DFT results

- α-cristobalite SiO2(101) with 4.9 single silanols per nm², surface O atom (bonded to Si, and to Si of the adsorbate; 0.1 Å above the adsorbate-free surface's top heavy atom) beside the adsorbed product of the step O-SiMe2(NMe2)* + H → O-SiMe(NMe2)* + CH4 (earlier: SiMe2(NMe2)2 binds at O-H and loses NMe2 as HNMe2), coverage 0.61 per nm²: PBEsol ΔSCF on r2SCAN+rVV10 geometries (remark: its lab check passed, but had no case like this; the product may have lower forms) O 1s XPS binding energy referred to the vacuum level of the surface before adsorption and calibrated to a single measured peak 537.68 eV, binding energy offset of the oxygen 1s photoemission peak from the substrate's own peak -0.27 eV